PBEsol gives Ag4InGaO8 [I-4] an E_f of -0.59 eV/atom.
WC predicts that RbKZn2F6 [Fm-3m] (remark: doubtful: it includes the strain energy of another functional's geometry) has an E_f of -2.53 eV/atom.